Within r2SCAN, trigonal KLaCu2Sb2 [P-3m1, trigonal] is found to have a ΔH_f of -0.7 eV atom⁻¹.
NaErMgCl6 [C2] was studied in r²SCAN+rVV10, where its ΔH_f equals -2.4 eV atom⁻¹.